Computed values

When double perovskite LiNd₂OsO₆ (10-2) is calculated with r2SCAN, the E_surf is 1.16 J/m2. When FeCo₄Ga₃ (103) [P4/mmm, no. 123] is calculated with r2SCAN, the E_surf is 1.96 J/m2. When Rb₂Sr₂Au₃Bi (01-18) [R-3m, no. 166] is calculated with r2SCAN+rVV10, the E_surf is 0.47 J/m2. When B₄C (011) [Cc, no. 9] is calculated with r2SCAN (remark: may be polar), the E_surf is 3.42 J/m2. We ran r2SCAN on Mg₁₉SbC₂ON₇S₂ (0001) [P6₃/mmc, no. 194] and found that its E_surf is 1.04 J/m2. We ran r2SCAN on L12 Fe₃Al (111) and found that its E_surf is 2.20 J/m2. When the (210) surface of TaNiSn [F-43m] (no spin) is calculated with r2SCAN, the E_surf is 1.65 J/m2. We ran r2SCAN on CaIrO₃ (121) [Pnma, no. 62] and found that its E_surf is 1.53 J/m2. When TcMn₂Fe (001) [Pmmm, no. 47] is calculated with r2SCAN, the E_surf is 2.36 J/m2. When Re₃Fe₄Pd (10-10) [P-6m2, no. 187] is calculated with r2SCAN, the E_surf is 2.37 J/m2. When Fe₇Co₃Al₁₀ (10-1) [P2/m, no. 10] is calculated with r2SCAN, the E_surf is 2.25 J/m2. We ran r2SCAN on LuYCo₂C₂ (101) [P-4m2, no. 115] and found that its E_surf is 1.91 J/m2. When Co₄Pd₄Zn (100) [I4/mmm, no. 139] is calculated with r2SCAN, the E_surf is 1.73 J/m2. We ran r2SCAN on a (010)-oriented surface of larnite (Ca₂SiO₄) and found that its E_surf is 1.00 J/m2. When HfN (10-10) [P6₃/mmc, no. 194] is calculated with r2SCAN, the E_surf is 2.23 J/m2. We ran PBEsol on the (111) surface of Heusler Pd2TiSn [Fm-3m] (remark: perhaps lowered by a distortion) and found that its E_surf is 1.45 J/m2. When the (10-12) surface of GaTi3N2 [P63/mmc] is calculated with r2SCAN, the E_surf is 1.96 J/m2. When the (111) surface of Sc3Ti5Ni8 [Pm-3m] (no spin) is calculated with r2SCAN, the E_surf is 1.82 J/m2. When Cu₃PSe₄ (010) [Pmn2₁, no. 31] is calculated with r2SCAN, the E_surf is 0.23 J/m2. When Mn₄CoGa (110) [P4₂/mmc, no. 131] is calculated with r2SCAN, the E_surf is 1.70 J/m2. When the (102) surface of Ag2Mn4GeTe3 [P-4m2] is calculated with r2SCAN+rVV10 (remark: perhaps lowered by a distortion), the E_surf is 0.52 J/m2. When CuFeO₂ (100) [P4₁2₁2, no. 92] is calculated with r2SCAN+U, the E_surf is 0.62 J/m2. We ran r2SCAN on AlPO₄ (221) [P-43m, no. 215] and found that its E_surf is 1.14 J/m2. When NaTaNb₂N₄ (201) [Pmma, no. 51] is calculated with r2SCAN, the E_surf is 1.79 J/m2. When SiO2 (phase not stated) is measured, the mean surface energy is 0.287 J/m² (surface free energy in vacuo). When SiO₂ (010) [Cmc2₁, no. 36] is calculated with r2SCAN+rVV10, the E_surf is 1.59 J/m2. We ran r2SCAN on the (100) surface of MnPtO4 [I41md] and found that its E_surf is 1.29 J/m2. When Hf₂TaC₂N (01-12) [P-3m1, no. 164] is calculated with r2SCAN, the E_surf is 1.81 J/m2. When MgTi₂Te₄ (211) [Fd-3m, no. 227] is calculated with r2SCAN+rVV10, the E_surf is 0.57 J/m2. When NaBaTaReO₆ (211) [F-43m, no. 216] is calculated with PBEsol, the E_surf is 1.43 J/m2. We ran r2SCAN on the (11-22) surface of Zr3TaOs3Si2 [P-62m] and found that its E_surf is 2.62 J/m2. We ran r2SCAN on ZrTiVMn₃ (10-11) [R3m, no. 160] and found that its E_surf is 2.09 J/m2. When the (10-11) surface of Li2GaGe [P-3m1] is calculated with PBEsol, the E_surf is 0.55 J/m2.